Simulation summary

Task: estimate the r2SCAN result for K2TlBrF4 (P4/mmm, tetragonal).
Answer: E_form -2.28 eV per atom

Q: What does r2SCAN give for CsSrOsO4 (P4/nmm)?
A: The E_form is -1.91 eV per atom.

Task: estimate the r2SCAN result for BSe (R-3m, rhombohedral).
Answer: E_form -0.22 eV per atom

Task: estimate the r2SCAN result for Sc2Ni2Si (Immm, orthorhombic).
Answer: E_form -0.72 eV per atom

Task: estimate the r2SCAN result for ZnFe2TcO6 (R3, rhombohedral).
Answer: E_form -1.64 eV per atom

Task: estimate the r²SCAN+rVV10 result for Li3BO3 (Pnma, orthorhombic).
Answer: E_form -2.41 eV per atom

Task: estimate the r²SCAN+D4 result for La2CCl2 (R-3m, rhombohedral).
Answer: E_form -1.68 eV per atom

Q: What does r²SCAN+rVV10 give for Ti2SeS3 (Pm, monoclinic)?
A: The E_form is -1.46 eV per atom.